Compound  Symmetry  System  Method  Remark  Result  experiment
Sn2GeSiO8  #82  -  PBEsol  doubtful  aggregate Young's modulus Y (VRH) 157.2 GPa; hole effective mass (harmonic mean over directions) 8.840 m_e  -
MnSi2  #139  -  LDA  -  aggregate Young's modulus Y (VRH) 333.2 GPa; Poisson's ratio from the Hill-averaged bulk and shear moduli 0.234; longitudinal acoustic velocity (polycrystalline average) 8.423 km/s; vt (polycrystal) 4.965 km/s; Debye characteristic temperature from elastic data 731.5 K  -
NiNaF3  #221  at the lattice parameters of NiHgF3  PBEsol  doubtful  aggregate Young's modulus Y (VRH) 70.70 GPa; stiffness matrix element C11 106.8 GPa; largest atomic spin magnetic moment 0.000 Bohr magnetons; Poisson's ratio from the Hill-averaged bulk and shear moduli 0.309; longitudinal acoustic velocity (polycrystalline average) 5.218 km/s; vt (polycrystal) 2.740 km/s  unstrained NiNaF3 (orthorhombic, Pnma): ordered moment = 2 μB (for Ni, 4.2 K)